Calculated properties

Hf2TiGeO8 (Cmmm) was studied in DFT-LDA (remark: doubtful: it includes the strain energy of another functional's geometry), where its formation energy equals -3.2 eV per atom.
Pd3Ag6Sn2Bi (P3m1) was studied in r2SCAN meta-GGA, where its formation energy equals -0.1 eV per atom.
Within r²SCAN+D3(BJ), magnesium tin oxide (MgSn$_{3}$O$_{4}$) (I4mm, No. 107) is found to have a formation energy of -1.7 eV per atom.
Within GGA-PBEsol, MgGaAlSe$_{2}$STe (P1, No. 1) is found to have a formation energy of -0.8 eV per atom.
Within RPA@r²SCAN, Sr$_{2}$SiH$_{8}$ (C2/m, No. 12) is found to have a formation energy of -0.3 eV per atom.
cesium rubidium cobalt oxide (CsRb$_{2}$CoO$_{4}$) (I$\bar{4}$m2, No. 119) was studied in HSE06 hybrid DFT, where its formation energy equals -1.1 eV per atom.
Within DFT-LDA, PbAs$_{2}$S$_{4}$ (R$\bar{3}$m, No. 166) is found to have a formation energy of -0.4 eV per atom.
sodium rhodium sulfide (NaRhS$_{2}$) (P$\bar{3}$m1, No. 164) was studied in r²SCAN-L, where its formation energy equals -0.9 eV per atom.